Within DFT-HSE06, a neutral Ga vacancy defect in Ga₂Hf₅C₃ (space group C2/m, monoclinic) (30-atom simulation cell) is found to have a near-Fermi-level density of states (DOS, window half-width ≈ 0.4 eV) of 0.272 states/eV per atom.
An In-for-Sc substitution (14-fold site) in Sc₃Se (space group Pnma, orthorhombic) (on 1 of 24 sublattice sites) was studied in rev-vdW-DF2, where its near-Fermi-level density of states (DOS, window half-width ≈ 0.4 eV) equals 1.036 states/eV per atom.
Within PET-OMat-S+D3(BJ) (machine-learned potential), a neutral Zn vacancy defect (site 1 of 2) in ordered Mg₀.₂₅Hg₀.₂₅Zn₀.₅Te (space group P3m1, trigonal) (supercell size: 32 atoms, reference: pure elements) is found to have a defect formation enthalpy ΔH_f of 1.8 eV.
Within DFT-r2SCAN, a (10-10)-oriented surface of ZnCu₂IrSc₄ (space group R-3m, rhombohedral) (thickness t = 6.6 Å) is found to have an E_vac − E_F of 3.4 eV.
A Ge-for-Al substitution (10-fold site) in Al₂Pd (space group Pnma, orthorhombic) (on 1 of 16 sublattice sites) was studied in DFT-HSE06, where its near-Fermi-level density of states (DOS, window half-width ≈ 0.4 eV) equals 0.196 states/eV per atom.
Within PBEsol+D3(BJ), a (100)-oriented surface of Cu₂CaGeS₄ (space group I-42m, tetragonal) (thickness t = 14.5 Å) (remark: doubtful: it includes the strain energy of another functional's geometry) is found to have a surface energy per unit area of 1.0 J m⁻².
Within PBEsol+DMFT, MnCsTe₂ (space group P-1, triclinic) is found to have a largest local d moment surviving at long times in the paramagnet of 4.326 Bohr magnetons and a largest instantaneous d-electron local moment of 4.407 Bohr magnetons.
Within r2SCAN+D3(BJ), Sb substituting for Se in CsHSe (space group R3m) (1 in 16) (remark: doubtful: the result may have an error that comes from the set-up or the analysis) is found to have a largest local spin magnetic moment μ_spin of 0.066 Bohr magnetons.